Calculated properties

Ca2Ni3AgAs4 (space group P-4m2) | r²SCAN | n(As 4p) per atom summed over filled states: 4.1 | normalized first moment of the occupied As 4p projected density of states about EF: -3.84 eV